DFT results

Task: estimate the transition-state theory on HSE06-D3(BJ)//r2SCAN+rVV10 result for the reaction GeH3CH3(g) → GeH2CH3* + H* (dissociative adsorption) at two neighbouring rebonded atoms at a step's foot (bare Si and bare Si) on otherwise H-saturated Si(001)(2×1) containing rebonded SB steps (4.73 nm² cell) (remark: r2SCAN+rVV10 missed its lab check on barriers).
Answer: log10 of the reaction rate per free site in s⁻¹ from the gas at 1 Torr and 400 °C 4.4, log10 of the reaction rate per free site in s⁻¹ from the gas at 1 Torr and 600 °C 3.9, log10 of the reaction rate per free site in s⁻¹ from the gas at 1 Torr and 800 °C 3.6, log10 of the reaction rate per free site in s⁻¹ from the gas at 1 Torr and 1000 °C 3.4, log10 of the rate constant in s⁻¹ from the adsorbed state at 400 °C 11.4 and log10 of the rate constant in s⁻¹ from the adsorbed state at 600 °C 11.6